Crystal & Space group & System & Functional & Density of states within about 0.4 eV of the Fermi level [states/eV per atom] & Spin polarisation near the Fermi level [%] & Largest spin moment on one atom [μB] \\
\hline
TiV$_2$NbO$_8$ & Cmmm, orthorhombic & uniaxial strain ε = -1% along [100] & DFT-PBEsol & 0.453 & 91.54 & 1.318 \\
Fe7Co6Ni & P2/m & +1% biaxial strain in the (001) plane, other dimensions held & DFT-r2SCAN & 0.516 & -48.04 & 3.134 \\